Simulation summary

- Pt₃Ti₅C (P6₃/mcm, #193): r²SCAN heat of formation -0.93 eV/atom
- Fe₂Co₃Ca₃O₁₂ (Ia3̄d, #230): r²SCAN+U heat of formation -1.90 eV/atom
- Cr2VSe3 (P63/mcm): r²SCAN heat of formation -0.79 eV/atom
- Ba5Co5O14 (C2): r²SCAN+U heat of formation -1.99 eV/atom
- Mn3C (I-42m): r²SCAN heat of formation 0.12 eV/atom; vs experimental value: Mn3C (Pnma): formation enthalpy = -0.039 eV/atom (298 K)
- TiFeN₂ (P6₃/mmc, #194): r²SCAN heat of formation -0.98 eV/atom
- TiSiS (P4/nmm, #129): r²SCAN heat of formation -1.07 eV/atom
- CsPbBiBr6 (P21): r²SCAN+rVV10 heat of formation -1.20 eV/atom
- HfMnRh2 (P4/mmm): r²SCAN heat of formation -0.79 eV/atom
- Ba4CaPtIn2 (Fmmm), no spin: r²SCAN heat of formation -0.54 eV/atom
- BiSr₃O₃Br₃ (Pmm2, #25): HSEsol heat of formation -2.15 eV/atom
- CuLu₃O₅ (R3m, #160): r²SCAN heat of formation -3.19 eV/atom